Simulation summary

Task: estimate the DFT-r2SCAN result for a neutral palladium antisite on the bismuth site (site 3 of 3) in Sr2Pd3AgBi4 (P-4m2, no. 115) (30-atom cell).
Answer: density of states within about 0.4 eV of the Fermi level 0.483 states/eV per atom

Q: What does DFT-r2SCAN give for the (010) surface of Cr2NiB2 (Immm) (10.8 Å film)?
A: The mean distance to the nearest neighbour is 1.948 Å, the distance between the film's outermost nuclei is 10.11 Å and the shortest distance between two atoms is 1.676 Å.

Q: What does DFT-r2SCAN give for the (100) surface of Sr8Ag (I4/mmm, no. 139) (13.7 Å film)?
A: The density of states within about 0.2 eV of the Fermi level is 1.282 states/eV per atom.

Task: estimate the DFT-r2SCAN result for a substitutional germanium impurity at the carbon site (site 3 of 8) in Ti3Si5C8 (Pm, no. 6) (1 in 16).
Answer: substitution energy 3.76 eV

Q: What does DFT (LDA) give for a substitutional bismuth impurity at the tellurium site (site 3 of 3) in In4Ga2Te3Se3 (P3m1, no. 156) (1 in 9) (remark: doubtful: it includes the strain energy of another functional's geometry)?
A: The substitution energy is 1.24 eV.

Q: What does DFT-PBEsol give for Co3NiCu4 (Fmm2, no. 42)?
A: The density of states within about 0.4 eV of the Fermi level is 1.039 states/eV per atom, the spin polarisation near the Fermi level is -63.60 %, the largest spin moment on one atom is 1.609 μB and the energy of mixing from NiCu and CoCu in the Pmma structure is 11.13 meV/atom.

Task: estimate the DFT-r2SCAN result for YTlSeTe (P-6m2, no. 187).
Answer: formation energy -1.43 eV per atom

Q: What does HISS give for Zr5Cu3 (P4/mmm, no. 123)?
A: The density of states within about 0.4 eV of the Fermi level is 0.655 states/eV per atom.